Calculated properties

A surface Ga atom (bonded to 5 O, and to O of the adsorbate; 1.6 Å below the adsorbate-free surface's top heavy atom) beside intact adsorbed HCOOH on bare β-Ga2O3(010) (coverage 0.73 per nm²) was studied in HSE06 ΔSCF on r2SCAN+rVV10 geometries (remark: its lab check passed, but had no case like this; the surface is metastable, as it has a lower form; at best metastable, as a reacted form is lower; a bond of the surface opens), where its core-level Ga 2p3/2 binding-energy shift (relative to the substrate's own line) equals 0.07 eV.
Within r2SCAN molecular dynamics, the Te PKA in Sb2Te3 (tetradymite, CN = 6 (Sb), 140-atom cell, T = 0 K, r2SCAN+rVV10 cell parameters, knock-on direction ≈3° off [0001] and 48° off the line to a bonded neighbour, straight path missing the Sb atom 2.1 Å ahead by 2.4 Å, E_PKA = 10.9 eV, single trajectory) is found to have a potential energy over the perfect crystal's (at 7.97 fs) of 0.22 eV, a potential energy over the perfect crystal's (at 10.77 fs) of 0.41 eV, a potential energy over the perfect crystal's (at 16.46 fs) of 0.96 eV, a potential energy over the perfect crystal's (at 25.35 fs) of 2.24 eV, a potential energy over the perfect crystal's (at 35.04 fs) of 3.80 eV and a potential energy over the perfect crystal's (at 54.29 fs) of 5.41 eV.
Within PBEsol on r2SCAN geometries, Mo migration by the vacancy mechanism in NiSi2 (space group Fm-3m) (on Ni's site, paired with a vacancy of Ni, rich limits set by the pure elements or spontaneous vacancies, ignoring other compounds) (remark: the same calculation in r2SCAN missed its lab check; an upper bound; diffusion in real samples may be far faster) is found to have an activation energy of diffusion with equilibrium vacancies (Ni-rich) of 5.24 eV and an activation energy of diffusion with equilibrium vacancies (Si-rich) of 3.88 eV.
Within LAK on r2SCAN geometries, an O atom (bonded to 4 Zn at 1.93 to 2.07 Å) (the lower in coupling of 2 such) in amorphous In-Zn oxide (In:Zn = 1:3) (defect-free, quenched sample 5) (remark: such values missed their lab check; a learned potential made the glass) is found to have a quadrupole coupling C_Q of ¹⁷O of -1.64 MHz.
one Si atom on free-standing monolayer 1H-MoS2 with two S vacancies, one in each face and as close as they can be was studied in transition-state theory on HSE06-D3(BJ) on r2SCAN+rVV10 geometries (remark: not checked against measurements; bonds of the sheet break open; only between two bound sites, not for getting free; assumes that the spin changes freely; rough, by a factor of ten or more; no tunnelling), where its log10 of the rate of crossing the barrier through the sheet in s⁻¹ (from where it lands, 25 °C) equals -27.5 and its log10 of the rate of crossing the barrier through the sheet in s⁻¹ (from where it lands, 400 °C) equals -5.0.
polar orthorhombic (Pca21) HfO2 with Be on 3.12% of the cation sites and compensating vacancies on 1.56% of the O sites (clamped to the polar phase's (001) plane at +2% biaxial strain, in its own lowest orientation, one quasi-random Hf31BeO63 cell) was studied in DFT (LDA) (remark: not checked against measurements), where its energy relative to the polar Pca21 film equals -3.2 meV per formula unit.
Within r2SCAN+rVV10, the band of the antisymmetric Si-O stretch of O bonded to two Si (one mode per cell) at the reacting site before the step O-SiMe3* + Sn(NMe2)4 → O-Sn(NMe2)3* + SiMe3(NMe2) (earlier: SiMe3(NMe2) binds at O-H and loses NMe2 as HNMe2) on hydroxylated α-cristobalite SiO2(101) (single silanols, 4.9 OH/nm²) (1.6 nm² surface cell) is found to have a mean length of the stretching bonds of 1.626 Å and a Cartesian force constant between the bond's two atoms (along the bond) of 25.6 eV/Å².
Ag_Si in 4H-SiC (4H polytype, charge -1, spin 1, on the hexagonal site of Si, about C3v symmetry, nucleus: Si with 4 C at 1.81 to 1.90 Å, 3.31 Å from the atom with the most spin, mean of 3 alike) was studied in r2SCAN on HSE06 geometries (remark: the isotropic part lacks core polarization), where its isotropic ²⁹Si hyperfine coupling a equals -4.69 MHz and its axial ²⁹Si hyperfine coupling b (A∥ = a + 2b) equals -0.48 MHz.
Within transition-state theory on PBEsol with r2SCAN+rVV10's prefactor, a single N adatom on Au(111) (remark: the same calculation in r2SCAN+rVV10 missed its lab check on barriers) is found to have a rate per path of hopping in the easiest direction (25 °C) of 27 s⁻¹, a rate per path of hopping in the easiest direction (100 °C) of 5700 s⁻¹, a rate per path of hopping in the easiest direction (250 °C) of 2.5e+06 s⁻¹ and a rate per path of hopping in the easiest direction (400 °C) of 7.5e+07 s⁻¹.
Within r2SCAN with half a core hole, an O atom (neighbours In at 2.12 Å (which has 6 O), In at 2.15 Å (5 O), In at 2.20 Å (6 O), In at 2.27 Å (5 O)) in amorphous In-Ga-Zn oxide (In:Ga:Zn = 10:1:1) (defect-free, quenched sample 7, 1 eV broadening, energy scale calibrated to ZnO's measured peak) (remark: not checked against measurements; a learned potential made the glass) is found to have a peak cross-section of the O K-edge absorption (1st of 2 peaks) of 1.21 Mb and a peak cross-section of the O K-edge absorption (2nd of 2 peaks) of 0.93 Mb.
Within DFT-r2SCAN, NbAl3 (space group I4/mmm) (D0_22, constant P = 4 GPa, tension ∥ [100], other stress components relaxed, stress and strain relative to the hydrostatically compressed cell) (remark: past the first instability in r2SCAN) is found to have a transverse strain (perpendicular to the load and to [010], at 15% tensile strain) of 0.0 %, a transverse strain (perpendicular to the load and to [010], at 16.2% tensile strain) of 0.3 % and a transverse strain (perpendicular to the load and to [010], at 17.5% tensile strain) of 2.1 %.
Within ωB97M-V/C-PCM//B3LYP-D4, the aqueous cleavage of the Si-Si bond of Si(OH)-Si at a corner of a ten-atom cage cut from silicon and capped with H, as on a (111) face (a cluster model of silicon) by water (helped by H3PO4) (3 extra explicit H2O, [etchant] = 1 M, associative pathway) (remark: this method missed its lab check; no saddle was found, so a constrained structure stands in for it; in ωB97M-V/SMD it lies below a neighboring minimum, so is no barrier from that side) is found to have a Gibbs energy of the second transition state relative to the separated reactants (Si-Si breaks, 25 °C) of 97.0 kJ/mol.
Within DFT-r2SCAN, a Ga atom (bonded to 4 O; 3.62 Å from the defect) at an O vacancy holding one H (charge +1; as H on metal; the missing O was bonded to 1 In, 1 Ga and 2 Zn; nearest metals Zn at 1.8 Å, Zn at 1.9 Å, In at 2.2 Å, Ga at 2.3 Å and Zn at 3.4 Å) in a-In–Ga–Zn–O with cation ratio In:Ga:Zn = 2:1:3 (remark: not checked against measurements; a learned potential made the glass; without the cell's charged background, about 0.2 eV higher per unit of positive charge; with the core hole its sign may differ) is found to have an initial-state Ga 1s binding-energy shift (relative to its element's mean in the defect-free film) of -0.39 eV and an initial-state Ga 1s binding-energy shift (relative to the same atom without the defect) of 0.07 eV.
Vanadium on the silicon site in RuSi (space group Pm-3m) was studied in PBEsol on r2SCAN geometries (remark: not checked against measurements; the lone guest isn't fully relaxed; a moment differs between the k-meshes), where its solution energy (against bulk V and bulk Si) equals 0.79 eV.
Within ωB97M-V/SMD//B3LYP-D4 with 12 explicit outer waters and a learned potential's vibrations, the aqueous conversion of [Zr(C2H4NO2)(OH)(H2O)4]²⁺ (pentagonal bipyramidal, singlet, ligand bound by 1 O on N and 1 carbonyl O, protonated at amide N) to [Zr(C2H4NO2)(OH)(H2O)5]²⁺ (dodecahedral, singlet, ligand bound by 1 O on N and 1 carbonyl O, protonated at amide N) (balanced by liquid water; ligand, in any protonation state: acetohydroxamate) (remark: not checked against measurements; unsure by about 10 kJ/mol) is found to have a standard Gibbs energy change at 25 °C of 6.0 kJ/mol.
An In atom (with a share of the trapped electrons; neighbours O at 2.09, 2.16 and 2.17 Å; nearest metal In at 2.82 Å; 1.73 Å from the defect) at an O vacancy holding one H (charge -1; as H on metal; the missing O was bonded to 2 In and 2 Zn; nearest metals In at 1.7 Å, In at 2.1 Å, Zn at 2.3 Å, Zn at 2.3 Å and In at 3.2 Å) in a-In–Ga–Zn–O with cation ratio In:Ga:Zn = 4:2:3 was studied in HSE06 on r2SCAN geometries (remark: such values missed their lab check, which had only other elements; a learned potential made the glass; metals trap two of the electrons, and in HSE06 such forms are almost never as stable as charge +1), where its quadrupole coupling C_Q of ¹¹⁵In equals -233 MHz and its field-gradient asymmetry η equals 0.33.